First-principles data

crystal & space group & system & method & remark & result \\
\hline
InGaZnO4 (amorphous, low density, 5.24 g/cm³) & - & O atom (neighbours Ga at 1.98 Å (which has 5 O), In at 2.19 Å (4 O), In at 2.21 Å (5 O), In at 2.23 Å (5 O); 2.47 Å from the defect) at an O vacancy holding two H (charge 0; as two H on metals; the missing O was bonded to 2 In and 1 Ga; nearest metals Ga at 1.8 Å, In at 2.3 Å, In at 2.4 Å, Ga at 3.2 Å and Ga at 3.4 Å) & r²SCAN ΔSCF & not checked against measurements; a learned potential made the glass & ΔE_B(O 1s) with respect to the pristine-film O average 0.36 eV \\
Ru(0001) with one hcp-bound O atom per four top-layer Ru atoms (2×2 periodicity) & - & O atom (bonded to Ru) of intact adsorbed RuO4, adsorbed at a surface density of 0.99 × 10¹⁴ per cm² & PBEsol ΔSCF on r²SCAN+rVV10 geometries & not checked against measurements; partly dissociated, with a bond stretched by over 18%; at best metastable, as a reacted form is lower & O 1s XPS chemical shift referenced to O bonded to Ru in the free RuO4 molecule after addition of the adsorbate-free surface's work function -4.23 eV \\
a-HfO2 on a-SiO2 & - & O atom (bonded to 3 Hf at 2.00 to 2.08 Å; 2.4 Å from the defect's centre; 5.1 Å into the amorphous HfO2 from the interface) at an O vacancy (charge 0; 5.5 Å into the amorphous HfO2 from the interface) in a stack & HSE06 ΔSCF & atoms' shifts narrowly missed their lab check; one small model of the interface & O 1s chemical shift relative to the same atom in the absence of the defect 0.11 eV \\
Al2O3-on-Al0.25Ga0.75N heterostructure with (0001) substrate orientation & - & O atom (bonded to 2 Al at 1.71 to 1.72 Å with an angle of 137°; 5.1 Å from the defect's centre; 1.5 Å into the amorphous Al2O3 from the interface at the N face (000-1) of Al0.25Ga0.75N) at an O vacancy (charge 0; 1.1 Å into the amorphous Al2O3 from the interface at the N face (000-1) of Al0.25Ga0.75N) in a stack & r²SCAN ΔSCF on HSE06 geometries & atoms' shifts narrowly missed their lab check; one small model of the interface; the glass has partly ordered; atoms move off their sites & O 1s chemical shift relative to the same atom in the absence of the defect 0.04 eV \\
TiN(001)/a-HfO2/TiN(001) MIM structure with 5.2 added oxygen atoms per nm² & - & O atom (bonded to 1 Ti at 1.83 Å and 2 Hf at 2.07 to 2.10 Å; 2.8 Å from the defect's centre; 1.8 Å into the amorphous HfO2 from the electrode's outer plane) at interstitial O (1.8 Å into the amorphous HfO2 from the electrode's outer plane) in a stack & LAK ΔSCF on r²SCAN geometries & atoms' shifts narrowly missed their lab check; one small model of the interface; the stack has a lower, rebuilt form; includes a wider rearrangement of the stack; atoms move off their sites & O 1s chemical shift relative to the same atom in the absence of the defect -0.26 eV \\
amorphous oxide with a metal composition of In:Ga:Zn = 1:1:2 & - & O atom (neighbours In at 2.13 Å (which has 5 O), In at 2.21 Å (5 O), In at 2.23 Å (6 O), In at 2.27 Å (6 O); 2.52 Å from the defect) at interstitial H (charge -1; as H on metal; nearest metals Zn at 1.5 Å, In at 2.0 Å, In at 3.3 Å, Zn at 3.6 Å and In at 3.7 Å) & HSE06 ΔSCF on r²SCAN geometries & not checked against measurements; a learned potential made the glass; usually not the lowest form at this charge; includes a lasting rearrangement of the glass; without the cell's charged background, about 0.2 eV higher per unit of positive charge & ΔE_B(O 1s) with respect to the pristine-film O average -0.77 eV \\
amorphous indium-zinc oxide (1:3 In:Zn) & - & O atom (neighbours Zn at 2.00 Å (which has 5 O), In at 2.03 Å (5 O), In at 2.05 Å (4 O); 2.31 Å from the defect) at an O vacancy (charge +2; the missing O was bonded to 2 In and 2 Zn; nearest metals In at 2.1 Å, Zn at 2.6 Å, Zn at 2.6 Å, In at 2.7 Å and Zn at 3.2 Å) & HSE06 ΔSCF on r²SCAN geometries & not checked against measurements; a learned potential made the glass; includes a lasting rearrangement of the glass; without the cell's charged background, about 0.2 eV higher per unit of positive charge & ΔE_B(O 1s) with respect to the pristine-film O average 0.46 eV \\
alpha-quartz silicon(IV) oxide & P3221, #154 & arsenic-oxygen pair (As_Si–O_i), charge -1, atom: O with 1 Si at 1.70 Å and 1 As at 1.79 Å, part of the defect & r²SCAN ΔSCF & such values missed their lab check & O 1s XPS chemical shift relative to the defect-free host -2.47 eV; initial-state component of the oxygen 1s XPS chemical shift, referenced to the defect-free host -1.73 eV; screening contribution to the O 1s binding-energy shift with respect to the pristine crystal -0.74 eV \\
orthorhombic Hf0.5Zr0.5O2(100) slab supported on non-crystalline Al2O3 & - & O atom (bonded to 2 Hf at 2.07 to 2.15 Å and 1 Zr at 2.10 Å; 2.1 Å into the orthorhombic Hf0.5Zr0.5O2 from the interface) in a stack & r²SCAN ΔSCF on HSE06 geometries & atoms' shifts narrowly missed their lab check; one small model of the interface; the alloy is an ordered stand-in & O 1s core-level shift (CLS) from the average BE inside the orthorhombic Hf0.5Zr0.5O2 layer -0.27 eV \\
bare monoclinic HfO2(-111) & - & O atom (in ClMoO2; bonded to Mo, and to Hf of the surface; O-Mo 1.76 Å, O-surface Hf 2.29 Å) of the adsorbed product of the step MoO2Cl2 → MoO2Cl* + Cl*, coverage 0.76 per nm² & PBEsol ΔSCF on r²SCAN+rVV10 geometries & not checked against measurements; the product may have lower forms & O 1s core-electron binding energy shift (ΔCEBE) relative to O bound to Mo in an isolated MoO2Cl2 molecule -1.87 eV \\
β-Ga2O3 & C2/m & As on Ga's site, charge 0, on the Ga site with 6 O at 1.94 to 2.07 Å, atom: O with 2 Ga at 1.86 to 2.04 Å and 1 As at 1.91 Å, 1.9 Å from the defect & PBEsol ΔSCF on r²SCAN geometries & such values missed their lab check & ΔE_B(O 1s) relative to the same site in the perfect lattice 0.27 eV; ΔE_B(O 1s) relative to the perfect-crystal O site average 0.05 eV \\
α-Al2O3 & R-3c & Ge on Al's site next to a vacancy of Al, charge -2, atom: O with 3 Al at 1.76 to 1.84 Å, 2.1 Å from the defect & r²SCAN ΔSCF & such values missed their lab check & O 1s XPS chemical shift relative to the defect-free host -1.67 eV; initial-state component of the oxygen 1s XPS chemical shift, referenced to the defect-free host -1.87 eV; screening contribution to the O 1s binding-energy shift with respect to the pristine crystal 0.20 eV \\